{"compound": "AuCuCs2Cl6", "space_group": "I4/mmm, tetragonal", "method": "HSE", "volume per atom [Å³/atom]": 31}
{"compound": "Ir2Mg", "space_group": "P63/mmc, hexagonal", "method": "GGA-PBE", "shear modulus G [GPa]": 58.6, "Young's modulus [GPa]": 160}